w-aluminium nitride, Pt_Al defect, charge 0, spin 3/2, about C3v symmetry, nucleus: Al with 4 N at 1.87 to 1.89 Å, 3.1 Å from the atom with the most spin, mean of 3 alike | DD-PBE0 on HSE06 geometries (remark: the isotropic part lacks core polarization) | isotropic ²⁷Al HFCC 0.78 MHz | ²⁷Al dipolar hyperfine coupling b (A∥ = a_iso + 2b) 0.49 MHz
theta-aluminium oxide, V_Al-Hᵢ complex, charge +1, spin 3/2, on the Al site with 4 O at a mean 1.77 Å, about Cs symmetry, nucleus: Al with 6 O at 1.85 to 2.01 Å, 1.91 Å from the atom with the most spin, mean of 2 alike | PBEsol on HSE06 geometries (remark: the isotropic part lacks core polarization) | isotropic ²⁷Al HFCC -7.86 MHz | ²⁷Al dipolar hyperfine coupling b (A∥ = a_iso + 2b) 0.39 MHz